DFT results

formula; space group; case; method; remark; average electron effective mass [m_0]; expt.
Ga6AlInAs7Sb; #8; -; DFT (r2SCAN); -; 0.06; -
AsOF; #4; (010) plane strained biaxially by -0.5%; PBEsol+D3(BJ); -; 1.10; -
C2H4N2Se2; #14; in the C2H4N2S2 lattice; DFT (r2SCAN); -; 1.09; -
CaInAlSe4; #82; -; OFR2; doubtful: it relaxed to a cell whose proportions differ from the given one's by over 8%; 0.30; -
InGa4Al2As7; #160; in the InGa4Al2P7 lattice; DFT (PBEsol); doubtful; 0.33; -
FeGaI6; #8; -; r2SCAN+D3(BJ); doubtful; 8.58; -
Sr2AuAsO6; #12; (010) plane strained biaxially by +0.75%; LMBJ; -; 2.71; -
bismuth orthoniobate (BiNbO4); #2; +1% biaxial strain in (010), no Poisson relaxation; DFT (PBEsol); -; 1.03; -
M-diniobium pentoxide; -; -; MGGAC; -; 0.54; Nb2O5 (phase not stated): electron mass = 3 m_e (density-of-states)
Y6WS12; R-3; -1.6% biaxial strain in the (0001) plane; DFT (r2SCAN); -; 0.82; -
Sr4Si3O10; #139; -; WC; -; 0.45; -
NaAgMnTe2; #8; pressure: 1 GPa; DFT (PBEsol); -; 2.09; -
C8H12N4; P-1; -; HSE06+D3; -; 3.04; -
silver(I) dicyanamide (AgC2N3); #62; (100) plane strained biaxially by +2.4%; mTASK; doubtful; 0.81; -
Ce2ZrO6; P-3m1; -; r2SCAN+rVV10; doubtful; 4.34; -
Be2Si2NAs3; C2; -; DFT (PBEsol); -; 0.28; -